Calculated properties

compound	symmetry	functional	E_f [eV/atom]
Ag1 Ga1 Sc1	P-6m2	RPA@r2SCAN	-0.44